DFT results

Calculations on cleavage through a sheet of Ta on Mo sites in the (100) plane of molybdenum (#229) (Γ_Ta = 2.52 nm⁻² (1 per 4 primitive 2D cells), cell charge q = 0, cleaved between atomic planes spaced by 1.58 Å) with PBEsol on rescaled r2SCAN geometries (remark: not checked against measurements; may be of another magnetic state) yield a change in rigid work of separation per Ta atom relative to the pure crystal of 0.11 eV, a critical stress σ<sub>c</sub> for rigid cleavage, estimated at the r²SCAN peak-stress opening of 42.4 GPa and an estimated change in peak cohesive stress (σ<sub>max</sub> − σ<sub>max</sub>,pure)/σ<sub>max</sub>,pure at the r2SCAN peak-traction opening of 0.5 %.